According to optB88-vdW, rhombohedral NiRu (space group R3̄m, #166) (fixed NiCu cell) has a density of states within about 0.2 eV of the Fermi level of 1.152 states/eV per atom, a mean Fermi velocity of 4.060 10⁵ m/s and a largest spin moment on one atom of 0.000 μB.